Computed values

rhombohedral Y₄AgBiS₈ (yttrium silver bismuth sulfide) (R3m) by r2SCAN shifted to the HSE06 gap + SOC → computed absorption onset relative to the band gap 0.05 eV, lowest photon energy with direct absorption coefficient α_dir ≥ 10 μm⁻¹ 3.00 eV, linear absorption coefficient (direct transitions, 589 nm) 0.00 per μm, photovoltaic efficiency limit of a 0.5 μm film from direct optical transitions 9.4 %
tetragonal ZrTa₄ intermetallic (I4/m) by DFT-r2SCAN (remark: metallic, and in good metals electrons carry most of the heat) → bulk/shear modulus ratio 3.24, longitudinal sound velocity 4.07 km/s, transverse sound velocity 1.90 km/s, mean acoustic wave velocity 2.14 km/s, Θ_D 239 K, minimum lattice thermal conductivity 0.62 W/(m·K)
tetragonal Ra₂Ca₂Bi₂O (radium calcium bismuth oxide) (I4/mmm) by r2SCAN+rVV10 → energy above hull (E_hull) 0.0 meV per atom, cohesive energy (E_coh) 3.96 eV per atom, calculated density 7.03 g/cm³, energy of formation including the spin-orbit interaction -1.704 eV per atom
monoclinic Tb(SeO₃)F (P2₁/m) by DFT-r2SCAN → first-neighbor distance r(Se–O) 1.67 Å, first-neighbor distance r(Tb–F) 2.20 Å